DFT-PBEsol run on LiPt (Pmmn) finished: density ρ = 11.97 g/cm³, avg. NN distance rNN = 2.496 Å, lattice parameter along the a axis = 2.656 Å, b lattice parameter = 4.152 Å, avg. NN distance at the Li site (12 neighbors) = 2.721 Å
DFT-r2SCAN run on ZnY2Pd3 (P4/mmm), -1% biaxial strain in the (001) plane finished: density ρ = 8.279 g/cm³